Calculated properties

The (0001) facet of Sc₄O₄(OH)₂S (R-3m, No. 166) was studied in HSE06, as a correction to r2SCAN+rVV10, where its HSE06 ionization potential of the most stable surface equals 2.83 eV and its E_vac − EC (HSE06) equals -0.52 eV.

Within HSE06, as a correction to r2SCAN, the (001) facet of Ac₂S₃ (I-42d, No. 122) is found to have a HSE06 ionization potential of the most stable surface of 5.09 eV and an E_vac − EC (HSE06) of 1.95 eV.

Within HSE06, as a correction to r2SCAN+rVV10, the (11-2) facet of Cu₂HgSiTe₃S (Cm, No. 8) (remark: a learned potential puts a cut that couldn't be used 0.06 J/m² lower) is found to have a HSE06 ionization potential of the most stable surface of 5.18 eV and an E_vac − EC (HSE06) of 4.28 eV.

The (001) facet of HgCdZn(SH)S₂Cl (Pm, No. 6) was studied in HSE06, as a correction to r2SCAN+rVV10 (remark: from the mean of two unlike faces), where its HSE06 ionization potential of the most stable surface equals 6.82 eV and its E_vac − EC (HSE06) equals 4.30 eV.